DFT results

Task: estimate the rev-vdW-DF2 result for (CH3)2NNH2 adsorbed on Ir(111) precovered with 9.7 F per nm² (1.03 nm² cell).
Answer: shortest bond from adsorbate N to surface Ir 2.09 Å, C-N bond length within the adsorbate 1.49 Å and N-N bond length within the adsorbate 1.50 Å